Calculated properties

formula; space group; case; functional; remark; result
Mg2ScSn; P4/mmm; +2.4% (001) biaxial strain, out-of-plane dimension fixed; PBEsol; -; "density of states within about 0.2 eV of the Fermi energy 0.396 states/eV per atom; Fermi velocity averaged over the Fermi surface 6.180 10⁵ m/s; strain energy 11.53 meV atom⁻¹; mean in-plane stress σ∥ (positive = tensile) 3.399 GPa"
Ce2O2Te; P-3m1; -; PBEsol; -; "density of states within about 0.2 eV of the Fermi energy 2.292 states/eV per atom; DOS spin polarization near EF 90.71 %; highest spin moment of any atom 0.855 μB; GH 53.42 GPa; VRH-averaged elastic modulus E 134.6 GPa; elastic constant C11 158.1 GPa"
NbMoRuPt; Ama2; -; HSE06; -; density of states within about 0.2 eV of the Fermi energy 0.737 states/eV per atom
Ir2Cu2Pt; C2/m; -; HSE03; -; density of states within about 0.2 eV of the Fermi energy 0.557 states/eV per atom
Zr4NiCo; I422; -; r2SCAN; -; density of states within about 0.2 eV of the Fermi energy 1.139 states/eV per atom
ZrTaV4; F-43m; -; mBEEF; -; density of states within about 0.2 eV of the Fermi energy 1.658 states/eV per atom
ScZrRuPt; F-43m; -; PBEsol; -; "density of states within about 0.2 eV of the Fermi energy 0.738 states/eV per atom; Fermi velocity averaged over the Fermi surface 4.459 10⁵ m/s"
PtCu3; Cmmm; on the lattice of PtPd3; HISS; -; "density of states within about 0.2 eV of the Fermi energy 0.254 states/eV per atom; Fermi velocity averaged over the Fermi surface 9.661 10⁵ m/s"
Al5Y; P4/mmm; -; LDA; doubtful; density of states within about 0.2 eV of the Fermi energy 0.465 states/eV per atom
AuCu2In; Pmmm; constrained to the AuAg2In lattice; TPSS; -; "density of states within about 0.2 eV of the Fermi energy 0.319 states/eV per atom; Fermi velocity averaged over the Fermi surface 11.01 10⁵ m/s"
CuAuSn; R-3m; constrained to the CuInSn lattice; PBEsol; -; "density of states within about 0.2 eV of the Fermi energy 0.390 states/eV per atom; Drude ħω_p (rms average over x, y and z) 6.731 eV; in-plane Drude plasma frequency 7.181 eV; Drude plasma frequency for light polarized along c 5.724 eV; direction-averaged resistivity scaling figure of merit (ρ0λ) 11.03 10⁻¹⁶ Ω m²; basal-plane resistivity scaling figure of merit (ρ0λ) 9.884 10⁻¹⁶ Ω m²"
TiPtCuAl; F-43m; -; LDA; -; "density of states within about 0.2 eV of the Fermi energy 0.417 states/eV per atom; Fermi velocity averaged over the Fermi surface 2.639 10⁵ m/s"